Simulation summary

Compound & Space group & Functional & Result \\
\hline
Ni$_{3}$Au$_{2}$In$_{2}$ & R-3m & DFT-PBEsol & elastic constant C33 186.9 GPa; elastic constant C44 23.25 GPa; Poisson's ratio (Hill average) 0.400 \\
YNi$_{2}$Ga & P6$_{3}$/mmc & DFT-PBEsol & elastic constant C33 126.9 GPa; elastic constant C44 37.89 GPa; Poisson's ratio (Hill average) 0.304; longitudinal speed of sound in a polycrystal 4.799 km/s; transverse speed of sound in a polycrystal 2.546 km/s; elastic Debye temperature 336.9 K \\
Sc$_{4}$Pd$_{2}$CuIn & R-3m & DFT-PBEsol & elastic constant C33 170.6 GPa; elastic constant C44 33.47 GPa; Poisson's ratio (Hill average) 0.343; longitudinal speed of sound in a polycrystal 4.856 km/s; transverse speed of sound in a polycrystal 2.376 km/s; elastic Debye temperature 301.8 K \\
HfPt7 & I4/mmm & DFT-PBEsol & elastic constant C33 357.4 GPa; elastic constant C44 111.1 GPa; Poisson's ratio (Hill average) 0.351; longitudinal speed of sound in a polycrystal 4.307 km/s; transverse speed of sound in a polycrystal 2.061 km/s; elastic Debye temperature 277.0 K \\
TiIrSi & P-6m2 & DFT-PBEsol & elastic constant C33 371.8 GPa; elastic constant C44 74.32 GPa; Poisson's ratio (Hill average) 0.321; longitudinal speed of sound in a polycrystal 5.758 km/s; transverse speed of sound in a polycrystal 2.954 km/s; elastic Debye temperature 407.5 K \\
TiVSn & I4/mmm & DFT-PBEsol & elastic constant C33 233.1 GPa; elastic constant C44 28.64 GPa; Poisson's ratio (Hill average) 0.379 \\
Mg$_{3}$Y$_{2}$Sc & P4/mmm & DFT-PBEsol & elastic constant C33 57.12 GPa; elastic constant C44 43.15 GPa; Poisson's ratio (Hill average) 0.290 \\
BeHg$_{2}$Te$_{3}$ & P3m1 & DFT-PBEsol & elastic constant C33 91.20 GPa; elastic constant C44 15.89 GPa; Poisson's ratio (Hill average) 0.336 \\
Zr4InSiC2 & P-6m2 & DFT-PBEsol & elastic constant C33 255.5 GPa; elastic constant C44 97.08 GPa; Poisson's ratio (Hill average) 0.231; longitudinal speed of sound in a polycrystal 6.397 km/s; transverse speed of sound in a polycrystal 3.784 km/s; elastic Debye temperature 486.9 K \\
V$_{4}$CrIr$_{5}$ & P4/mmm & DFT-PBEsol & elastic constant C33 440.7 GPa; elastic constant C44 170.8 GPa; Poisson's ratio (Hill average) 0.300; longitudinal speed of sound in a polycrystal 5.721 km/s; transverse speed of sound in a polycrystal 3.056 km/s; elastic Debye temperature 429.0 K \\
Hf2N & P-3m1 & DFT (r2SCAN) & elastic constant C33 374.3 GPa; elastic constant C44 88.61 GPa; Poisson's ratio (Hill average) 0.253; longitudinal speed of sound in a polycrystal 5.064 km/s; transverse speed of sound in a polycrystal 2.913 km/s; elastic Debye temperature 386.3 K \\
ZrTaNb$_{2}$ & P4/mmm & hybrid DFT (HSE06) & elastic constant C33 192.0 GPa; elastic constant C44 35.29 GPa; Poisson's ratio (Hill average) 0.383 \\
HfGaAl & P4/nmm & DFT (LDA) & elastic constant C33 253.7 GPa; elastic constant C44 28.57 GPa; Poisson's ratio (Hill average) 0.308; longitudinal speed of sound in a polycrystal 4.674 km/s; transverse speed of sound in a polycrystal 2.460 km/s; elastic Debye temperature 320.8 K \\
Hf$_{2}$TiSi$_{2}$ & P4/mbm & DFT-PBEsol & elastic constant C33 224.4 GPa; elastic constant C44 136.3 GPa; Poisson's ratio (Hill average) 0.221; longitudinal speed of sound in a polycrystal 5.681 km/s; transverse speed of sound in a polycrystal 3.402 km/s; elastic Debye temperature 437.7 K \\
BaIr$_{4}$In$_{6}$ & I-42m & DFT-PBEsol & elastic constant C33 163.8 GPa; elastic constant C44 39.67 GPa; Poisson's ratio (Hill average) 0.363; longitudinal speed of sound in a polycrystal 3.785 km/s; transverse speed of sound in a polycrystal 1.754 km/s; elastic Debye temperature 209.7 K \\
La$_{2}$NiCuGe$_{2}$ & P-6m2 & DFT-PBEsol & elastic constant C33 117.7 GPa; elastic constant C44 42.84 GPa; Poisson's ratio (Hill average) 0.318; longitudinal speed of sound in a polycrystal 4.404 km/s; transverse speed of sound in a polycrystal 2.274 km/s; elastic Debye temperature 274.9 K \\
Ti$_{3}$MoNi$_{2}$ & P4/mmm & DFT-PBEsol & elastic constant C33 261.8 GPa; elastic constant C44 42.37 GPa; Poisson's ratio (Hill average) 0.369; longitudinal speed of sound in a polycrystal 5.783 km/s; transverse speed of sound in a polycrystal 2.631 km/s; elastic Debye temperature 367.6 K \\
BaSrBiCl & Cm & DFT-PBEsol & elastic constant C33 20.47 GPa; elastic constant C44 14.69 GPa; Poisson's ratio (Hill average) 0.307; longitudinal speed of sound in a polycrystal 2.548 km/s; transverse speed of sound in a polycrystal 1.345 km/s; elastic Debye temperature 134.9 K \\
Ta$_{2}$Ni$_{3}$ & P4/nmm & DFT-PBEsol & elastic constant C33 389.4 GPa; elastic constant C44 101.1 GPa; Poisson's ratio (Hill average) 0.334; longitudinal speed of sound in a polycrystal 5.107 km/s; transverse speed of sound in a polycrystal 2.549 km/s; elastic Debye temperature 359.4 K \\
Zr2MnRh & P4/mmm & DFT-PBEsol & elastic constant C33 300.4 GPa; elastic constant C44 47.14 GPa; Poisson's ratio (Hill average) 0.340; longitudinal speed of sound in a polycrystal 5.506 km/s; transverse speed of sound in a polycrystal 2.711 km/s; elastic Debye temperature 357.4 K \\
Co$_{4}$PdAl$_{5}$ & P4/mmm & DFT (r2SCAN) & elastic constant C33 278.9 GPa; elastic constant C44 134.6 GPa; Poisson's ratio (Hill average) 0.246; longitudinal speed of sound in a polycrystal 7.214 km/s; transverse speed of sound in a polycrystal 4.188 km/s; elastic Debye temperature 606.7 K \\
Ag$_{4}$In & I4/m & vdW-DF2 & elastic constant C33 60.06 GPa; elastic constant C44 19.08 GPa; Poisson's ratio (Hill average) 0.391 \\
NiCu$_{2}$Al & P4/mmm & hybrid DFT (HSE06) & elastic constant C33 200.8 GPa; elastic constant C44 82.05 GPa; Poisson's ratio (Hill average) 0.331 \\
Cs2PoCl2Br4 & I4/mmm & DFT-PBEsol & elastic constant C33 16.58 GPa; elastic constant C44 6.93 GPa; Poisson's ratio (Hill average) 0.265; longitudinal speed of sound in a polycrystal 2.037 km/s; transverse speed of sound in a polycrystal 1.151 km/s; elastic Debye temperature 116.2 K \\